According to a mean-field microkinetic model on rev-vdW-DF2 (worse than guessing on published processes), thermal ALD of ScSi on Sc/Si-terminated ScSi(010) (axes c < a < b) from ScCp3, then SiH4 (doses: 10 Pa for 2 s then 100 Pa for 10 s, with 5 s purges) (remark: this model missed its lab check; the model has no silicide that is richer in Si; the precursor already loosens a ligand as it lands; the model has no sink for the precursor's carbon, so any that stays limits growth; no growth of ScSi, with solid SiC favoured; that may be false, as this functional puts deposition too far uphill) has a net Sc growth per cycle at 200 °C of 0.00 atoms/nm², a net Sc growth per cycle at 300 °C of 0.00 atoms/nm² and a net Sc growth per cycle at 400 °C of 0.00 atoms/nm².